First-principles data

compound; space group; case; theory; remark; result
4H-SiC; P63mc; Ga on Si's site next to P on Si's site, in its lowest form at each charge; r2SCAN; not checked against measurements; "defect relaxation volume for q = 0 1.6 Å^3; formation energy sensitivity to equibiaxial tensile strain in the (001) plane for the defect with charge 0, ∂E_form/∂ε -41 meV/%; lowest slope of formation energy vs. tensile strain among defect orientations, uniaxial stress along [100], charge 0 -18 meV/%; highest slope of formation energy vs. tensile strain among defect orientations, uniaxial stress along [100], charge 0 -15 meV/%"
gas-phase reaction Al(C2H5)2(CH3) + Al(CH3)3 ⟶ 2 Al(C2H5)(CH3)2; -; -; PBE0-D3(BJ)//ωB97X-D3(BJ); not checked against measurements; ΔrH(298 K) -0.3 kJ/mol
beta-Ga2O3; C2/m, monoclinic; titanium–beryllium defect pair (Ti_Ga–Be_Ga), in its lowest form at each charge; DD-r²SCAN; "its two charges lie on unlike sites or axes; not checked against measurements"; "E(-/0) - E_VBM 4.61 eV; d(ET − EV)/dp, 0/-1 level 18 meV/GPa; d(EC − ET)/dp, 0/-1 level 27 meV/GPa"
bare Cu(111); -; "surface Cu atom (bonded to 9 Cu, and to O of the adsorbate; 0.2 Å above the adsorbate-free surface's top heavy atom) beside the adsorbed product of the step AlMe2(OiPr) → AlMe(OiPr)* + Me*, coverage 1.14 per nm²"; r²SCAN on r²SCAN+rVV10 geometries; the product may have lower forms; "Bader effective charge of copper in the ground state 0.18 e; QTAIM charge of Cu in the presence of the core hole, including the hole's charge 0.68 e"